QSGW with the vertex run on α-GaGeTe finished: band gap by QSGW with the vertex = 1.18 eV, least direct gap by QSGW with the vertex = 1.18 eV